Calculated properties

With PET-MAD-S 1.6 (machine-learned potential), we obtain for a (10-10)-oriented hexagonal Al3ZnNb2 surface in P63/mmc (thickness t = 4.4 Å) a surface energy γ of 1.92 J/m^2. Calculations on a (0001)-oriented rhombohedral SnPd2Sc2 surface in R-3m (thickness t = 14.7 Å) with rMS-RPBEl (remark: doubtful: it includes the strain energy of another functional's geometry) yield a surface energy γ of 1.26 J/m^2.